Computed values

crystal, space group, method, B0 [GPa]
Al4As2NSb, "Pm, No. 6", PET-OMat-S (machine-learned potential), 70